First-principles data

- TaNbSn4 in I422, +4.5% biaxial strain in the (110) plane: r²SCAN+SOC density of states within about 0.2 eV of the Fermi level 0.586 states/eV per atom
- Cr3Al2C2 (chromium aluminum carbide) in Cmmm, no. 65, lattice parameters set to Cr3Al2B2 values: DFT-PBEsol density of states within about 0.2 eV of the Fermi level 0.618 states/eV per atom, spin polarisation near the Fermi level -6.49 %, largest spin moment on one atom 1.960 μB
- SnGe5Pb2 in Pmm2: vdW-DF3-opt2 density of states within about 0.2 eV of the Fermi level 0.144 states/eV per atom
- CGe3Nb2Si2 in Cmm2, no. 35, lattice parameters set to Pb2Si2CGe3 values: DFT (LDA) density of states within about 0.2 eV of the Fermi level 0.906 states/eV per atom
- WAu3 intermetallic in Pmmn, no. 59, -0.75% [010] uniaxial strain: hybrid DFT (HSE06) density of states within about 0.2 eV of the Fermi level 0.796 states/eV per atom, energy relative to the unstrained cell 0.348 meV/atom, uniaxial stress, positive in tension -0.954 GPa
- NbCoPtAl intermetallic in F-43m, no. 216: WC density of states within about 0.2 eV of the Fermi level 0.889 states/eV per atom, mean Fermi velocity 2.465 10⁵ m/s, spin polarisation near the Fermi level -54.68 %, largest spin moment on one atom 1.253 μB
- IrB (iridium boride) in Cmcm, no. 63, (010) biaxial strain, ε = +3%: DFT-PBEsol density of states within about 0.2 eV of the Fermi level 0.110 states/eV per atom, energy relative to the unstrained cell 34.19 meV/atom, mean in-plane stress, positive in tension 15.71 GPa
- Nb3Cr5 intermetallic in Im-3m, no. 229: DFT-PBEsol density of states within about 0.2 eV of the Fermi level 0.652 states/eV per atom
- CoPd5 intermetallic in R32, no. 155: DFT-PBEsol density of states within about 0.2 eV of the Fermi level 1.356 states/eV per atom, spin polarisation near the Fermi level -65.81 %, largest spin moment on one atom 2.160 μB, magnetocrystalline anisotropy (positive for an easy axis) -0.082 meV/atom, magnetocrystalline anisotropy per volume (positive for an easy axis) -0.930 MJ/m³, orbital moment of the most magnetic element 0.121 μB
- AgPt in P4/mmm: DFT-PBEsol density of states within about 0.2 eV of the Fermi level 0.701 states/eV per atom
- MgCu4Sn-type LaMgNi4, (001) biaxial strain, ε = -3%: DFT (r2SCAN) density of states within about 0.2 eV of the Fermi level 0.905 states/eV per atom, energy relative to the unstrained cell 13.98 meV/atom, mean in-plane stress, positive in tension -5.080 GPa
- RhCuAl4 intermetallic in C2/m, no. 12: HSE12s density of states within about 0.2 eV of the Fermi level 0.231 states/eV per atom
- NbPt6Sn intermetallic in P4/mmm, no. 123: DFT (r2SCAN) density of states within about 0.2 eV of the Fermi level 0.597 states/eV per atom
- Hf3B2 (hafnium boride) in P4/mbm, no. 127, lattice parameters set to Ta3B2 values: DFT (r2SCAN) density of states within about 0.2 eV of the Fermi level 0.768 states/eV per atom, shear modulus (Hill average) 141.4 GPa, Young's modulus (Hill average) 362.1 GPa, elastic constant C11 463.3 GPa, elastic constant C12 165.9 GPa, elastic constant C13 204.3 GPa
- AgPtIn3 intermetallic in P2/m, no. 10: WC density of states within about 0.2 eV of the Fermi level 0.266 states/eV per atom
- TaS2 (tantalum sulfide) in R-3m, no. 166, -3% [11-20] uniaxial strain: HSE06+D3(BJ) density of states within about 0.2 eV of the Fermi level 0.376 states/eV per atom, mean Fermi velocity 7.053 10⁵ m/s
- 3R-NbS2, uniaxial ε_[11-20] = +3%, ε_⊥ = 0: GFN1-xTB (tight binding) (remark: doubtful: it relaxed to a cell whose proportions differ from the given one's by over 8%) density of states within about 0.2 eV of the Fermi level 1.479 states/eV per atom, mean Fermi velocity 1.099 10⁵ m/s, energy relative to the unstrained cell 5.133 meV/atom, uniaxial stress, positive in tension 2.874 GPa
- Rh, +2% [110] uniaxial strain: hybrid DFT (HSE06) density of states within about 0.2 eV of the Fermi level 0.908 states/eV per atom, mean Fermi velocity 7.805 10⁵ m/s
- Al2InNSb2 in Cm, no. 8: DFT-PBEsol density of states within about 0.2 eV of the Fermi level 0.212 states/eV per atom
- Ag2NiAl4 intermetallic in R-3m, no. 166: WC density of states within about 0.2 eV of the Fermi level 0.283 states/eV per atom
- AuInSb in I4mm: r²SCAN+SOC density of states within about 0.2 eV of the Fermi level 0.447 states/eV per atom, mean Fermi velocity 8.179 10⁵ m/s
- Pt4CoAl5 in P4/mmm, on the lattice of Rh4CoAl5: DFT (LDA) density of states within about 0.2 eV of the Fermi level 0.421 states/eV per atom, spin polarisation near the Fermi level -5.51 %, largest spin moment on one atom 0.369 μB
- W4Fe5Ge (tungsten iron germanide) in P4/mmm, no. 123: MS-B86bl density of states within about 0.2 eV of the Fermi level 0.619 states/eV per atom, spin polarisation near the Fermi level 48.27 %, largest spin moment on one atom 1.936 μB
- Ta2SnSe4 (tantalum tin selenide) in Imm2, no. 44: MS2 density of states within about 0.2 eV of the Fermi level 0.379 states/eV per atom
- In2SnN (indium tin nitride) in P6_3/mmc, no. 194: SG4 density of states within about 0.2 eV of the Fermi level 0.456 states/eV per atom
- V4CrMn intermetallic in P4/mmm, no. 123, (100) biaxial strain, ε = +2.4%: MN12-SX density of states within about 0.2 eV of the Fermi level 0.531 states/eV per atom
- Ni4Cu3Ag2 intermetallic in Imm2, no. 44: mBEEF density of states within about 0.2 eV of the Fermi level 0.686 states/eV per atom, spin polarisation near the Fermi level -53.97 %, largest spin moment on one atom 0.737 μB
- Sc2ZrPd in P4/mmm, +1% biaxial strain in the (001) plane: DFT-PBEsol (remark: doubtful: the average over energy may be far from the value at the Fermi level itself, and can even change the other way) density of states within about 0.2 eV of the Fermi level 1.097 states/eV per atom
- Ni8CuAg intermetallic in P4/m, no. 83, lattice parameters set to Pt8CuAg values: DFT-PBEsol density of states within about 0.2 eV of the Fermi level 1.903 states/eV per atom, spin polarisation near the Fermi level -76.89 %, largest spin moment on one atom 0.703 μB
- Pt3HgIn2 in P4/mmm: hybrid DFT (HSE06) density of states within about 0.2 eV of the Fermi level 0.285 states/eV per atom
- CuP2Se6W in C2, no. 5: r²SCAN+rVV10 (remark: doubtful: a missing or small moment may come from starting with too little spin, or none) density of states within about 0.2 eV of the Fermi level 0.514 states/eV per atom
- Li7Cu intermetallic in Fmmm, no. 69: hybrid DFT (HSE06) density of states within about 0.2 eV of the Fermi level 0.373 states/eV per atom